DFT results

formula & symmetry & method & net spin moment [μB per atom] \\
\hline
LuSc3Mn4Si4 & Pm & DFT (r2SCAN) & 0.0 \\
orthorhombic CoSc$_5$ & Cmcm & DFT (r2SCAN) & 0.3 \\
monoclinic Os$_2$La$_3$O$_{10}$ & C2/m & DFT (r2SCAN) & 0.0 \\
hexagonal Al$_3$BC$_3$ & P6$_3$cm & DFT (r2SCAN) & 0.0 \\